Simulation summary

harmonic transition-state theory on optB88-vdW//rev-vdW-DF2 predicts that the reaction Al(CH2CHCH2)Cl* → AlCl* + CH2CHCH2* on Al/Co-terminated CoAl(110) (remark: the same calculation in rev-vdW-DF2 missed its lab check on barriers) has a log10 of the forward rate constant in s⁻¹ (200 °C) of 11.3, a log10 of the forward rate constant in s⁻¹ (300 °C) of 11.6, a log10 of the forward rate constant in s⁻¹ (400 °C) of 11.7 and a log10 of the backward rate constant in s⁻¹ (300 °C, per site at unit coverages) of 8.7.
harmonic transition-state theory on optB88-vdW//rev-vdW-DF2 gives the reaction Si2H6* → 2 SiH3* on Si-terminated C54-TiSi2(111) (remark: the same calculation in rev-vdW-DF2 missed its lab check on barriers; no saddle, as the path falls straight to the products) a log10 of the forward rate constant in s⁻¹ (200 °C) of 7.0, a log10 of the forward rate constant in s⁻¹ (300 °C) of 7.7, a log10 of the forward rate constant in s⁻¹ (400 °C) of 8.2, a log10 of the backward rate constant in s⁻¹ (300 °C, per site at unit coverages) of 6.1 and a log10 of the reaction probability per collision from the gas (300 °C) of -3.9.
harmonic transition-state theory on rev-vdW-DF2 gives the reaction Al(dmap)* → Al* + dmap* on Ni(111) (dmap: 1-dimethylamino-2-propoxide) (remark: this method missed its lab check on barriers; DFT didn't follow the whole path) a log10 of the forward rate constant in s⁻¹ (200 °C) of -6.5, a log10 of the forward rate constant in s⁻¹ (300 °C) of -3.3, a log10 of the forward rate constant in s⁻¹ (400 °C) of -1.0 and a log10 of the backward rate constant in s⁻¹ (300 °C, per site at unit coverages) of 7.9.
harmonic transition-state theory on rev-vdW-DF2 gives the loss of one O atom from adsorbed MoOF to the Mo(110) surface, leaving MoF* and O*, at a carbon precoverage of 8.9 atoms per nm² (slab cell with a surface area of 1.12 nm²) (remark: this method missed its lab check on clean surfaces' barriers; the surface itself rearranges; the layer rearranges into a higher form than its reference, and a lower one may exist; an adsorbed state may be short-lived; the layer has a lower arrangement that the search missed; may include a further rebuilding of the surface) a log10 of the forward rate constant in s⁻¹ (200 °C) of 10.5, a log10 of the forward rate constant in s⁻¹ (300 °C) of 10.9 and a log10 of the forward rate constant in s⁻¹ (400 °C) of 11.2.
harmonic transition-state theory on RPBE//rev-vdW-DF2 predicts that the elementary step SiClI* → SiCl* + I* at the Ni/Si-terminated (111) surface of NiSi (remark: the surface itself rearranges; a bond is so stretched that an adsorbate may be little more than its pieces; the saddle has no imaginary mode on a rigid slab; the barrier may be too low, as DFT didn't follow the whole path) has a log10 of the forward rate constant in s⁻¹ (200 °C) of 11.9, a log10 of the forward rate constant in s⁻¹ (300 °C) of 11.9 and a log10 of the forward rate constant in s⁻¹ (400 °C) of 11.9.
harmonic transition-state theory on rev-vdW-DF2 gives the reaction Ru(PhEt)(chd)* → Ru(chd)* + PhEt* on Ru(0001) precovered with 5.0 O per nm² (1.59 nm² cell, PhEt: ethylbenzene, chd: 1,3-cyclohexadiene) (remark: this method missed its lab check on clean surfaces' barriers; DFT didn't follow the whole path; the saddle is mainly another motion than the bond's breaking; may be too fast, as any rise to the separated fragments isn't counted) a log10 of the forward rate constant in s⁻¹ (200 °C) of 2.0, a log10 of the forward rate constant in s⁻¹ (300 °C) of 3.9 and a log10 of the forward rate constant in s⁻¹ (400 °C) of 5.3.
harmonic transition-state theory on r2SCAN+rVV10//rev-vdW-DF2 gives dissociation of adsorbed CH2CHCH2 into adsorbed CH2CHCH and an adsorbed H atom on Ni-terminated δ-Ni2Si(100) (axes b < a < c) (remark: the same calculation in rev-vdW-DF2 missed its lab check on barriers) a log10 of the forward rate constant in s⁻¹ (200 °C) of 4.5, a log10 of the forward rate constant in s⁻¹ (300 °C) of 5.9, a log10 of the forward rate constant in s⁻¹ (400 °C) of 7.0 and a log10 of the backward rate constant in s⁻¹ (300 °C, per site at unit coverages) of 10.2.
harmonic transition-state theory on optB88-vdW//rev-vdW-DF2 predicts that SiClF3* → SiClF2* + F* on the Si-terminated NbSi2(10-12) surface (remark: the same calculation in rev-vdW-DF2 missed its lab check on barriers) has a log10 of the forward rate constant in s⁻¹ (200 °C) of 4.3, a log10 of the forward rate constant in s⁻¹ (300 °C) of 5.6, a log10 of the forward rate constant in s⁻¹ (400 °C) of 6.5, a log10 of the backward rate constant in s⁻¹ (300 °C, per site at unit coverages) of 3.2 and a log10 of the reaction probability per collision from the gas (300 °C) of -7.2.